DFT results

Q: What does rev-vdW-DF2 give for the reaction MoO2I2* → MoO2I* + I* on Mo(111) (remark: this method missed its lab check; a bond is so stretched that an adsorbate may be little more than its pieces; it probably has a faster way to split)?
A: The barrier height from the adsorbed reactant to the transition state is 0.49 eV.

Q: What does rev-vdW-DF2 give for AlH₃(N(CH₃)₃)* → AlH₃* + N(CH₃)₃* on Ru(0001) precovered with 11.8 F per nm² (A = 1.02 nm²) (remark: this method missed its lab check on clean surfaces' barriers; an adsorbed state may be short-lived; it may split as it lands; only an estimate, as no saddle converged)?
A: The barrier height from the adsorbed reactant to the transition state is 2.62 eV.

Task: estimate the rev-vdW-DF2 result for the elementary step Ir(cyclo[CCHCHCHCH])(CH₂CHCHCH₂)(ads) → Ir(CH₂CHCHCH₂)(ads) + cyclo[CCHCHCHCH](ads) on the Ir(100) surface (remark: this method missed its lab check; an adsorbate's ring lies on the surface, and has nearly left its metal).
Answer: barrier height from the adsorbed reactant to the transition state 0.73 eV

Q: What does r2SCAN+rVV10//rev-vdW-DF2 give for Rh(100): cyclo[C(CH₂O)CHCHCHCH]* → cyclo[C(CH₂)CHCHCHCH]* + O* (remark: the same calculation in rev-vdW-DF2 missed its lab check)?
A: The barrier height from the adsorbed reactant to the transition state is 1.07 eV.